r2SCAN+rVV10 run on Al₁₉Nb₁₅O₆₆ glass (remark: a learned potential made the glass; this method failed its lab check; its conductivities tend to be low) finished: harmonic Allen-Feldman heat conductivity at 300 K = 0.980 W/m·K, thermal diffusivity α at 300 K = 0.423 mm²/s
r2SCAN+rVV10 run on Hf₂₃.₃Te₁₀O₆₆.₇ glass (remark: a learned potential made the glass; this method failed its lab check; its conductivities tend to be low) finished: harmonic Allen-Feldman heat conductivity at 300 K = 0.699 W/m·K, thermal diffusivity α at 300 K = 0.300 mm²/s
r2SCAN+rVV10 run on amorphous Zr75Al13Si12 oxide (remark: a learned potential made the glass; this method failed its lab check; its conductivities tend to be low) finished: harmonic Allen-Feldman heat conductivity at 300 K = 0.992 W/m·K, thermal diffusivity α at 300 K = 0.404 mm²/s
r2SCAN+rVV10 run on arsenic-selenium-sulfur glass (10 at.% As, 76 at.% Se and 14 at.% S) (remark: a learned potential made the glass; this method failed its lab check; its conductivities tend to be low) finished: harmonic Allen-Feldman heat conductivity at 300 K = 0.128 W/m·K, thermal diffusivity α at 300 K = 0.0992 mm²/s
r2SCAN+rVV10 run on Al₁₂.₈Sn₁₂In₇.₅Ga₅.₃O₆₂.₄ glass (remark: a learned potential made the glass; this method failed its lab check; its conductivities tend to be low) finished: harmonic Allen-Feldman heat conductivity at 300 K = 0.818 W/m·K, thermal diffusivity α at 300 K = 0.335 mm²/s
r2SCAN+rVV10 run on Ta₂₀.₉Hf₅.₁Ti₃.₉O₇₀.₁ glass (remark: a learned potential made the glass; this method failed its lab check; its conductivities tend to be low) finished: harmonic Allen-Feldman heat conductivity at 300 K = 0.697 W/m·K, thermal diffusivity α at 300 K = 0.308 mm²/s
r2SCAN+rVV10 run on Ta₁₄.₂Hf₁₀.₃Y₇.₇O₆₇.₇ glass (remark: a learned potential made the glass; this method failed its lab check; its conductivities tend to be low) finished: harmonic Allen-Feldman heat conductivity at 300 K = 0.800 W/m·K, thermal diffusivity α at 300 K = 0.330 mm²/s
r2SCAN+rVV10 run on Hf₁₇.₇Ta₁₀.₉Y₃.₅O₆₇.₉ glass (remark: a learned potential made the glass; this method failed its lab check; its conductivities tend to be low) finished: harmonic Allen-Feldman heat conductivity at 300 K = 0.811 W/m·K, thermal diffusivity α at 300 K = 0.328 mm²/s
r2SCAN+rVV10 run on indium-tellurium-selenium glass (7 at.% In, 24 at.% Te and 69 at.% Se) (remark: a learned potential made the glass; this method failed its lab check; its conductivities tend to be low) finished: harmonic Allen-Feldman heat conductivity at 300 K = 0.138 W/m·K, thermal diffusivity α at 300 K = 0.109 mm²/s
r2SCAN+rVV10 run on Si₂₅.₉P₄.₉Al₂O₆₇.₂ glass (remark: a learned potential made the glass; the cells have voids; this method failed its lab check; its conductivities tend to be low) finished: harmonic Allen-Feldman heat conductivity at 300 K = 0.899 W/m·K, thermal diffusivity α at 300 K = 0.529 mm²/s
r2SCAN+rVV10 run on Sn₁₇.₅In₁₀.₅Ge₇O₆₄.₉ glass (remark: a learned potential made the glass; this method failed its lab check; its conductivities tend to be low) finished: harmonic Allen-Feldman heat conductivity at 300 K = 0.744 W/m·K, thermal diffusivity α at 300 K = 0.305 mm²/s
r2SCAN+rVV10 run on Al₂₂.₆Mg₂₁.₇O₅₅.₇ glass (remark: a learned potential made the glass; this method failed its lab check; its conductivities tend to be low) finished: harmonic Allen-Feldman heat conductivity at 300 K = 1.49 W/m·K, thermal diffusivity α at 300 K = 0.592 mm²/s
r2SCAN+rVV10 run on amorphous Zn73Si27 oxide (remark: a learned potential made the glass; this method failed its lab check; its conductivities tend to be low) finished: harmonic Allen-Feldman heat conductivity at 300 K = 0.670 W/m·K, thermal diffusivity α at 300 K = 0.277 mm²/s
r2SCAN+rVV10 run on Hf₂₁.₃Si₇.₃Zr₄.₇O₆₆.₇ glass (remark: a learned potential made the glass; this method failed its lab check; its conductivities tend to be low) finished: harmonic Allen-Feldman heat conductivity at 300 K = 0.755 W/m·K, thermal diffusivity α at 300 K = 0.317 mm²/s
r2SCAN+rVV10 run on amorphous Sb48Te52 (remark: a learned potential made the glass; this method failed its lab check; its conductivities tend to be low) finished: harmonic Allen-Feldman heat conductivity at 300 K = 0.163 W/m·K, thermal diffusivity α at 300 K = 0.142 mm²/s
r2SCAN+rVV10 run on tin-antimony-tellurium glass (13 at.% Sn, 8 at.% Sb and 79 at.% Te) (remark: a learned potential made the glass; this method failed its lab check; its conductivities tend to be low) finished: harmonic Allen-Feldman heat conductivity at 300 K = 0.163 W/m·K, thermal diffusivity α at 300 K = 0.141 mm²/s
r2SCAN+rVV10 run on Zn₂₃.₂Sn₁₂.₆In₆.₃O₅₇.₉ glass (remark: a learned potential made the glass; this method failed its lab check; its conductivities tend to be low) finished: harmonic Allen-Feldman heat conductivity at 300 K = 0.776 W/m·K, thermal diffusivity α at 300 K = 0.300 mm²/s
r2SCAN+rVV10 run on arsenic-tellurium glass (42 at.% As and 58 at.% Te) (remark: a learned potential made the glass; this method failed its lab check; its conductivities tend to be low) finished: harmonic Allen-Feldman heat conductivity at 300 K = 0.132 W/m·K, thermal diffusivity α at 300 K = 0.106 mm²/s
r2SCAN+rVV10 run on Si₀.₅₇₇N₀.₄₂₃:H glass (48 at.% H, 2.353 g/cm3) (remark: a learned potential made the glass; the glass is under strong stress; this method failed its lab check; its conductivities tend to be low) finished: harmonic Allen-Feldman heat conductivity at 300 K = 0.884 W/m·K, thermal diffusivity α at 300 K = 0.420 mm²/s
r2SCAN+rVV10 run on Sn₁₈.₃Si₉.₃Ga₆.₉O₆₅.₅ glass (remark: a learned potential made the glass; this method failed its lab check; its conductivities tend to be low) finished: harmonic Allen-Feldman heat conductivity at 300 K = 0.678 W/m·K, thermal diffusivity α at 300 K = 0.298 mm²/s
r2SCAN+rVV10 run on amorphous Ta72Si21Ti7 oxide (remark: a learned potential made the glass; this method failed its lab check; its conductivities tend to be low) finished: harmonic Allen-Feldman heat conductivity at 300 K = 0.619 W/m·K, thermal diffusivity α at 300 K = 0.305 mm²/s
r2SCAN+rVV10 run on In₂₂.₈Ga₁₃.₂Al₄O₆₀ glass (remark: a learned potential made the glass; this method failed its lab check; its conductivities tend to be low) finished: harmonic Allen-Feldman heat conductivity at 300 K = 0.783 W/m·K, thermal diffusivity α at 300 K = 0.314 mm²/s
r2SCAN+rVV10 run on Si₂₀.₁La₁₃.₂Mg₃.₃O₆₃.₄ glass (remark: a learned potential made the glass; this method failed its lab check; its conductivities tend to be low) finished: harmonic Allen-Feldman heat conductivity at 300 K = 0.648 W/m·K, thermal diffusivity α at 300 K = 0.321 mm²/s
r2SCAN+rVV10 run on amorphous As10Te90 (remark: a learned potential made the glass; this method failed its lab check; its conductivities tend to be low) finished: harmonic Allen-Feldman heat conductivity at 300 K = 0.140 W/m·K, thermal diffusivity α at 300 K = 0.124 mm²/s